Compound; Case; Theory; Remark; Result
bare Cu(111); "reaction Si2Cl6 → Si(SiCl3)Cl2* + Cl* at a full inhibitor layer of butanethiol (bound by BuSH → C4H9S* + ½ H2; 6.1 per nm²), less one molecule per cell,, 1.48 nm² cell"; r2SCAN+rVV10; not checked against measurements; "ETS − E(separated reactants) 0.95 eV; activation barrier from the adsorbed state 1.52 eV; ΔETS, inhibited minus uninhibited surface, each at its best site 0.95 eV"
hydrogen-terminated 4H-SiC(0001) surface with one H bonded to each topmost Si; reaction Si-H* + Hf(NMe2)4 → Si-Hf(NMe2)3* + HNMe2 (Hf(NMe2)4 = tetrakis(dimethylamido)hafnium), 0.98 nm² periodic slab, gas held at 10 Pa; transition-state theory on optB88-vdW//r2SCAN+rVV10; "r2SCAN+rVV10 missed its lab check on sticking probabilities; from a constrained structure, not a true saddle; on the hexagonally stacked one of this polytype's two terraces; with estimated vibrations"; "activation energy for reaction out of the adsorbed state from the Arrhenius equation at 250 °C 1.00 eV; log10(k/s⁻¹) from the adsorbed state at 250 °C 0.3; log10 γ (γ = reaction probability per collision) at 250 °C -11.8"